Simulation summary

| Compound | Functional | VBO (Na2Se relative to MoTe2) [eV] | CBO (Na2Se relative to MoTe2) [eV] |
|---|---|---|---|
| Fm-3m Na2Se(111) on P63/mmc MoTe2(0001) | r2SCAN+rVV10 with HSE06 band edges | 0.229 | 1.97 |